Compound & Symmetry & Theory & Total energy with respect to the P4/mmm structure [meV/atom] \\
\hline
ThPb & R$\bar{3}$m, #166 & PBEsol+SOC & 114.3 \\
Ba$_2$SnTiO$_6$ & Fm$\bar{3}$m, #225 & SCAN & -7.67 \\